Simulation summary

When CsAs4O6I (P6/mmm) is calculated with r²SCAN with spin-orbit coupling, the valence-band-edge valley splitting calculated with r²SCAN is 0.000 meV.